Task: estimate the r2SCAN meta-GGA result for ScAl2CNO (R-3m).
Answer: min. optical phonon freq. at Γ (imag. as negative) 115.7 cm^-1

Task: estimate the DFT (PBEsol) result for L12 TiPd3 (-1.5% biaxial strain in the (111) plane).
Answer: min. optical phonon freq. at Γ (imag. as negative) 143.1 cm^-1